RPBE//rev-vdW-DF2 predicts that the reaction Ni(tmeda)Cl2(g) + SiH(CH3)3(g) → Ni(s) + SiCl2(g) + 7/2 C2H2(g) + 2 HCN(g) + 17/2 H2(g) (tmeda: tetramethylethylenediamine) (remark: this method missed its lab check, putting depositions too far uphill) has an electronic energy change of the reaction, ΔE of 14.38 eV, a ΔrG at 200 °C, pi = 1 bar for every gas of 3.28 eV, a ΔrG at 300 °C, pi = 1 bar for every gas of 1.42 eV and a ΔrG at 400 °C, pi = 1 bar for every gas of -0.45 eV. rev-vdW-DF2 gives the reaction Ru(Me-amd)2(CO)2(g) → Ru(s) + 2 CH3CHNCH3(g) + CH2NH(g) + HCN(g) + 2 CO(g) (Me-amd: N,N'-dimethylacetamidinate) (remark: this method missed its lab check, putting depositions too far uphill) an electronic energy change of the reaction, ΔE of 4.89 eV, a ΔrG at 200 °C, pi = 1 bar for every gas of 0.81 eV, a ΔrG at 300 °C, pi = 1 bar for every gas of 0.05 eV and a ΔrG at 400 °C, pi = 1 bar for every gas of -0.70 eV.